First-principles data

Q: What does DFT-r2SCAN give for a random substitutional alloy of LaV0.75As0.25O4 in P21/c?
A: The energy of formation is -3.11 eV per atom.

Task: estimate the DFT-r2SCAN result for a random alloy of Mo0.5Cr0.5P4 in C2/c.
Answer: energy of formation -0.34 eV per atom